- a-SiO2 slab with 4.1 surface OH per nm², reaction [C5H9O2]* + Ru(EtCp)2 → EtCp* + [C5H9O2]Ru(EtCp) (Ru(EtCp)2 = bis(ethylcyclopentadienyl)ruthenium) at a full inhibitor layer of pivalic acid (bound by tBuCOOH + OH* → C5H9O2* + H2O; 2.8 per nm²), simulation cell cross-section 1.45 nm²: optB88-vdW//r2SCAN+rVV10 (remark: not checked against measurements; from a constrained structure, not a true saddle; one patch of a glass that a learned potential made; the slab has a lower form) saddle-point energy relative to the isolated reactants 3.52 eV, ΔE‡ (from the adsorbed state) 4.46 eV